Simulation summary

tetragonal GeSi9 (#119)
functional: DFT-PBE
volume per atom: 20.7 Å3/atom